With ωB97X, we obtain for NaCd<sub>2</sub>InSe<sub>2</sub>S<sub>2</sub> in Fmm2 a computed energy band gap of 6.28 eV.
Calculations on YScGe<sub>2</sub>O<sub>7</sub> in C2 with r2SCANh yield a computed energy band gap of 5.71 eV.